Crystal  Symmetry  Case  Method  Minimum optical phonon frequency ω_min at the Γ point (imaginary modes negative) [1/cm]
zinc molybdenum oxide (ZnMoO4)  P2/c, No. 13  under biaxial strain of -4.5% in the (100) plane, other dimensions fixed  DFT-PBEsol  121.7